Simulation summary

Q: What does DFT-PBEsol give for a Ga_In center (next to 2 In, 6 La and 4 Rh) in In3La2Rh2 in C2/m (16.7% Ga)?
A: The density of states within about 0.4 eV of the Fermi level is 0.639 states/eV per atom.

Q: What does DFT (LDA) give for an O_N center (site 4 of 6) in AlIn3N6Sc2 in Pmm2 (1 in 12)?
A: The calculated widest gap near the Fermi level is 0.919 eV and the calculated gap between filled and empty levels is 0.000 eV.